First-principles data

FeNi in No. 166, (11-20) facet, 6.2 Å film / PBEsol / surface energy γ 2.61 J/m^2
WNbSe2Te2 in No. 156, neutral W(Te) (next to 3 W), 24-atom cell, from the pure elements / PET-OMat-S (machine-learned potential) (remark: doubtful: it includes the strain energy of another functional's geometry) / energy of formation 4.15 eV
SnCdCl6, neutral Cl(Sn) in a sheet, 32-atom cell / PBE / geometric thickness (center to center of the outermost atoms) 3.344 Å / mean outward relaxation of the nearest neighbours around the defect 0.033 Å / max. displacement of host atoms 0.260 Å
AlGa3In2N6 in No. 156, C(N) (site 2 of 6), 1 in 18 / r2SCAN+D4 / substitutional energy 3.94 eV
Ga4Te2SeS in P3m1, neutral Se-on-Te antisite (site 3 of 4), 48-atom cell / PBE+D3(BJ) / mean outward relaxation of the nearest neighbours around the defect -0.101 Å / max. displacement of host atoms 0.102 Å
θ-CuAl2, (100) facet, 6.1 Å film / PET-OMat-S (machine-learned potential) / surface energy γ 1.22 J/m^2
CdAg2 in No. 71, (010) facet, 8.3 Å film / PBEsol / electronic density of states near the Fermi level (within about 0.2 eV) 0.356 states/eV per atom
Fe7Nb3Ta3 in No. 160 / SevenNet-l3i5 (machine-learned potential) / bulk modulus 197 GPa
Nb4Ta2CN2 in No. 5 / PBEsol (remark: doubtful: it includes the strain energy of another functional's geometry) / enthalpy of formation -1.03 eV/atom
dicopper oxide in No. 224, neutral V(O), 24-atom cell / PBE / mean outward relaxation of the nearest neighbours around the defect -0.327 Å / max. displacement of host atoms 0.327 Å
galena (PbS) in Fm-3m, (110) surface, 8.3 Å film / MACE-MPA-0 (machine-learned potential) / surface energy γ 0.21 J/m^2
PtTe in No. 166, two-dimensional (2D) nanosheet, 1 layer / r2SCAN / electronic density of states near the Fermi level (within about 0.2 eV) 0.556 states/eV per atom
Ni3CoZrHfSi4 in No. 3 / LDA (remark: doubtful: it includes the strain energy of another functional's geometry) / enthalpy of formation -0.87 eV/atom
GaIn3N4 in No. 156, neutral V(N) (site 4 of 4), 32-atom cell, from the pure elements / MACE-MPA-0+D3(BJ) (machine-learned potential) / energy of formation 1.20 eV
SnGe2Sb2Te6 in Cm, Bi substituting for Ge (site 1 of 2), 1 in 6 / r2SCAN+rVV10 / substitutional energy 0.07 eV
CsCNS in Pnma, (100) surface, 12.3 Å film / HSE06@PBE / electron affinity (EA) 1.13 eV